Ba3CaSn2O9 [P-3m1], biaxially strained by -2% in the (10-10) plane by DFT (r2SCAN) → V/N 15.0 Å^3/atom